Calculated properties

clean (110)-oriented NiAl surface, C atom (bonded to H, 2 C and Mg; one of 5 alike) of intact adsorbed MgCp2, coverage = 1.08/nm2 / PBEsol ΔSCF on r²SCAN+rVV10 geometries (remark: not checked against measurements; partly dissociated, with a bond stretched by over 18%) / core-level C 1s binding-energy shift (relative to C bonded to H, 2 C and Mg in gaseous MgCp2, after adding the adsorbate-free surface's work function) -0.99 eV
β-Si3N4(0001) with 6.0 NH2 and 6.0 NH per nm², etch step (*N)2(*NH)GeF + HF(g) + H2O(g) → (*N)2GeF2···*NH2 + H2O(g) (HF adding across the Ge-N back bond (to *NH), with H2O as the proton's relay; Ge in place of the reacting Si atom), 1.50 nm² cell / r²SCAN+rVV10 / highest occupied orbital energy of the initial slab on the absolute vacuum scale -4.49 eV / lowest unoccupied level of the slab relative to the vacuum level before reaction -0.59 eV / change Δp in the outward component of the cell's electric dipole moment from the starting surface to the activated complex -0.67 e Å
gaseous LaCl2(NHMe), name: dichloro(methylamido)lanthanum / binary-encounter-Bethe (BEB) theory on Hartree-Fock orbitals with an ωB97M-V threshold (remark: not checked against measurements; Hartree-Fock's electronic state may differ from DFT's) / total ionisation cross section σ_ion for 70 eV electrons 16.6 Å² / total ionisation cross section σ_ion for 100 eV electrons 16.0 Å² / total ionisation cross section σ_ion for 200 eV electrons 12.5 Å² / total ionisation cross section σ_ion for 500 eV electrons 7.22 Å² / total ionisation cross section σ_ion for 1000 eV electrons 4.34 Å²
gas-phase reaction Co(CO)2(NO)(SMe2) → Co(CO)2(NO) + Me2S / a collision-limit estimate on ωB97M-V//PBE0-D3(BJ) (remark: not checked against measurements; spin-contaminated) / log10 of an upper bound on the high-pressure rate constant in s⁻¹ at 200 °C 7.4 / log10 of an upper bound on the high-pressure rate constant in s⁻¹ at 300 °C 9.4 / log10 of an upper bound on the high-pressure rate constant in s⁻¹ at 400 °C 10.8
H interstitial near the amorphous HfO2/amorphous SiO2 interface, distance to interface 2 = 2.5 Å, in a-SiO2, CN(O) = 1 at q = +1, CN(Si) = 1 at q = -1, EF - E_VBM(a-HfO2) = 0, μ referenced to H2 molecules / r²SCAN (remark: one site in one model; not converged with the cell's size; not checked against measurements) / defect formation energy in charge state -1 3.08 eV
ScAl [Pm-3m], V_Al–F complex, F adjacent to 1 Al and 4 Sc / r²SCAN (remark: not checked against measurements) / interstitial F–vacancy binding energy without zero-point correction (positive = attractive) 1.37 eV / vacancy trapping energy of interstitial fluorine with zero-point correction (positive when trapping is favorable) 1.36 eV
amorphous In-Ga-Zn oxide (In:Ga:Zn = 3:1:2), Zn atom (neighbours O at 1.87, 1.92, 2.00 and 2.02 Å; nearest metal Zn at 2.86 Å; 2.52 Å from the defect) at interstitial H (charge +1; as a hydroxyl; nearest metals Zn at 2.5 Å, In at 2.5 Å, Zn at 2.7 Å, In at 2.8 Å and Ga at 3.5 Å) / HSE06 ΔSCF on r²SCAN geometries (remark: not checked against measurements; a learned potential made the glass; includes a lasting rearrangement of the glass; without the cell's charged background, about 0.2 eV higher per unit of positive charge) / Zn 2p XPS binding energy shift vs. the mean over Zn atoms in the defect-free film 0.49 eV
a-InGaZnO4 obtained at a quenching rate of 270 K ps⁻¹, In atom (bonded to 6 O; 3.93 Å from the defect) at an O vacancy holding two H (charge 0; as two H on metals; the missing O was bonded to 2 In and 2 Ga; nearest metals Ga at 1.8 Å, In at 2.1 Å, Ga at 2.4 Å, In at 2.5 Å and In at 3.6 Å) / r²SCAN (remark: such values missed their lab check, which had only other elements; a learned potential made the glass) / C_Q(¹¹⁵In) 246 MHz / quadrupolar asymmetry 0.43
gas-phase dissociative ionization e⁻ + Si(nBu)Cl3 → Si(nBu)Cl2⁺ + Cl + 2 e⁻ / B2GP-PLYP-D3(BJ)//ωB97X-D3(BJ) (remark: not checked against measurements) / reaction threshold energy from thermochemistry at 0 K 11.49 eV
nitrogen atom adsorbed on the clean (10-10) facet of GaN, adsorbate loading of 1.01 per nm² / rev-vdW-DF2//r²SCAN+rVV10 (remark: not checked against measurements; at best metastable, as a reacted form is lower in r2SCAN+rVV10; a bond of the surface opens) / binding energy to the surface (negative if bound) -2.89 eV / adsorption energy referenced to half a gas-phase N2 molecule 2.26 eV
TS of the ligand exchange AlH(CH3)2(g) + Zn(C2H5)2(g) → AlH(C2H5)(CH3)(g) + Zn(C2H5)(CH3)(g), singlet pathway / ωB97X-D3(BJ) / absolute value of the imaginary frequency 85 cm⁻¹ / length of the additional Al-Zn bond between the two reactants 2.42 Å / bond order (Mayer) of the additional Al···Zn bonding interaction between the reactants 0.19 / Hirshfeld partial charge summed over the first reactant's atoms -0.16 e
SiH2(NEt2)2 adsorbed on Ru(0001), with a full layer of H in fcc hollows, molecular adsorption, coverage 0.63 nm⁻² / rev-vdW-DF2 (remark: at best metastable, as a reacted form is lower in r2SCAN+rVV10) / minimum Si-Ru distance between adsorbate Si and surface Ru 2.42 Å
HfSiO4/Si(001) interface, Si atom (bonded to 4 O at 1.58 to 1.70 Å; 3.2 Å into the amorphous HfSiO4 from the interface) in a stack / HSE06 ΔSCF (remark: atoms' shifts narrowly missed their lab check; one small model of the interface; the frozen core made Si's shifts 12% too large in test molecules; includes this model's interface dipole) / Si 2p core-level shift with respect to the mean binding energy in the silicon interior 3.61 eV
reaction CoH2F(g) + e⁻ → CoHF⁺(g) + H(g) + 2e⁻ / ωB97M-V//ωB97X-D3(BJ) (remark: not checked against measurements; a ground state's spin is unsure; a species has a lower, rearranged form; spin-contaminated) / reaction threshold energy from thermochemistry at 0 K 11.21 eV
OH-terminated amorphous SiO2 (4.1 OH nm⁻²), bis(cyclopentadienyl)dihydridomolybdenum adsorbed on a full inhibitor layer of bis(dimethylamino)dimethylsilane (bound by SiMe2(NMe2)2 + H* → SiC4H12N* + C2H7N; 2.1 per nm²), 1.45 nm² surface unit cell / r²SCAN+rVV10 (remark: one patch of a glass that a learned potential made; the slab has a lower form) / minimum interatomic distance between C of the adsorbed molecule and H of the inhibitor layer 2.49 Å / Δz of the precursor's Mo from the undisturbed layer's top heavy atom, positive above it 1.0 Å / sum of the Bader net atomic charges over the adsorbed molecule 0.00 e
InAs (indium arsenide) [F-43m], C substituting for In at an intrinsic stacking fault (ISF) on (111), q = +1, with respect to the same defect in the bulk on the polar fault's low-energy side / HSE06 on r²SCAN geometries (VASP) (remark: not checked against measurements; uncertain by about 0.005 eV from the potential step across the fault) / E_seg (hexagonal stacking, 0.4 Å from the fault midplane toward the cation face) 0.010 eV / site energy at 3.1 Å from the fault center toward the anion face (hexagonal stacking) 0.076 eV / site energy at 4.0 Å from the fault center toward the cation face (cubic stacking) -0.029 eV
reaction Ni(CH2CHCH2)Cp(g) + SiH3CH3(g) → NiSi(s) + CpH(g) + CH3CHCH2(g) + 1/2 H2(g) + CH3(g) / CCSD(T) with measured sublimation enthalpies and rev-vdW-DF2's formation energy of the solid / 298 K reaction enthalpy 0.30 eV
an O vacancy with added 2 F near the interface of amorphous Al2O3 on amorphous InGaZnO4, 0.2 Å into the amorphous InGaZnO4 from interface 1 / TASK (remark: one site in one model; the same calculation in HSE06 missed its lab check) / (+2/0) charge transition level above the a-InGaZnO4 VBM 0.10 eV
reaction Nb(N(CH3)2)2* → Nb(CH3NCH2)(N(CH3)2)* + H* on Si-terminated NbSi2(10-12) / rev-vdW-DF2 / dTS(C-H), breaking bond 1.49 Å / modulus of the imaginary harmonic frequency of the transition structure on a rigid slab 1000 cm⁻¹ / net QTAIM charge on the adsorbate in the transition state -0.19 e / ΔE_ZPE‡ for the forward reaction -0.21 eV
reaction Co(EtCp)2(g) + 2 SiH4(g) → CoSi2(s) + 2 cyclo[C(CHCH3)CHCHCHCH](g) + 5 H2(g) / rev-vdW-DF2 (remark: this method missed its lab check, putting depositions too far uphill) / ΔE_elec of reaction 0.23 eV / ΔG at 200 °C with each gas at 1 bar -2.56 eV / ΔG at 300 °C with each gas at 1 bar -3.05 eV / ΔG at 400 °C with each gas at 1 bar -3.56 eV
Hf0.5Zr0.5O2:Al (Pca2₁, 18.8% cation-site substitution, 4.69% of O sites vacant for charge balance), fully relaxed Hf13Zr13Al6O61 supercell, one special quasi-random structure / r²SCAN+rVV10 / effective number of nearest neighbors of Al 4.5 / d_mean(Al), bond length 1.848 Å / effective number of nearest neighbors of Hf 6.3 / d_mean(Hf), bond length 2.110 Å / effective number of nearest neighbors of Zr 6.6 / d_mean(Zr), bond length 2.137 Å
amorphous In-Ga-Zn oxide (In:Ga:Zn = 1:1:4), Ga atom (bonded to 4 O; 3.85 Å from the defect) at interstitial H (charge -1; as a hydroxyl; nearest metals Ga at 2.5 Å, Zn at 2.7 Å, In at 2.8 Å, Ga at 3.4 Å and Zn at 3.6 Å) / r²SCAN (remark: not checked against measurements; a learned potential made the glass; metals trap two of the electrons, and in HSE06 such forms are almost never as stable as charge +1; includes a lasting rearrangement of the glass; without the cell's charged background, about 0.2 eV higher per unit of positive charge; with the core hole its sign may differ) / initial-state Ga 1s core-level shift (CLS) from the mean Ga binding energy in the defect-free film 0.06 eV / initial-state gallium 1s core-electron binding energy minus that of the same atom without the defect 0.29 eV
gas-phase dissociative ionization e⁻ + ZnMe → Zn + CH3⁺ + 2 e⁻ / CCSD(T)//ωB97X-D3(BJ) (remark: not checked against measurements) / reaction threshold energy from thermochemistry at 0 K 10.47 eV
gaseous V(OMe)4⁻, triplet, anion of: tetramethoxovanadium / PBE0-D3(BJ)//ωB97X-D3(BJ) (remark: the singlet is spin-contaminated, so the true gap is probably about twice this) / triplet-to-singlet electronic energy change 0.55 eV